Y5MgZn6 [Immm]; DFT (r2SCAN); mean Bader basin volume (Y): 17.4 Å³; mean Bader basin volume (Mg): 7.3 Å³; mean Bader basin volume (Zn): 27.8 Å³
BaLaAuTeSe2 [Cmcm]; r2SCAN+rVV10; mean Bader basin volume (Ba): 28.1 Å³; mean Bader basin volume (La): 21.9 Å³; mean Bader basin volume (Au): 25.1 Å³; mean Bader basin volume (Te): 38.1 Å³; mean Bader basin volume (Se): 35.9 Å³
SnCoCu6S8 [F-43m, #216]; DFT (r2SCAN); mean Bader basin volume (Cu): 13.1 Å³; mean Bader basin volume (Co): 12.3 Å³; mean Bader basin volume (Sn): 17.5 Å³; mean Bader basin volume (S): 22.9 Å³
Pt8CoCr2 [C2/m, #12]; DFT (r2SCAN); mean Bader basin volume (Cr): 9.6 Å³; mean Bader basin volume (Co): 10.0 Å³; mean Bader basin volume (Pt): 16.6 Å³
Y6Al2ON [Fm-3m]; DFT (r2SCAN); mean Bader basin volume (Y): 17.7 Å³; mean Bader basin volume (Al): 39.6 Å³; mean Bader basin volume (O): 13.0 Å³; mean Bader basin volume (N): 15.0 Å³
Mg2Cu2SbAs [Pm]; DFT (r2SCAN); mean Bader basin volume (Mg): 6.2 Å³; mean Bader basin volume (Cu): 17.9 Å³; mean Bader basin volume (Sb): 33.0 Å³; mean Bader basin volume (As): 28.9 Å³
Hf3InF15 [R-3c, #167]; DFT (r2SCAN); mean Bader basin volume (In): 11.1 Å³; mean Bader basin volume (Hf): 9.1 Å³; mean Bader basin volume (F): 12.9 Å³
Ce5Sn3 [I4/mcm]; DFT (r2SCAN); mean Bader basin volume (Ce): 26.4 Å³; mean Bader basin volume (Sn): 39.3 Å³
NpB6 [Pm-3m, #221]; DFT (r2SCAN); mean Bader basin volume (Np): 19.8 Å³; mean Bader basin volume (B): 8.2 Å³